First-principles data

Formula, Case, Method, Remark, Classical barrier for hole capture at charge state -1 (configuration-coordinate diagram) [eV], Marcus barrier for valence-band hole capture by the -1 charge state [eV]
4H-SiC, "Ga-for-Si substitution, on the hexagonal site of Si, net spin 1 μB at charge 0 and 0 μB at charge -1", DD-r2SCAN, "from an extrapolated curve; such barriers missed their lab check, and real ones can be far lower", 0.03, 0.01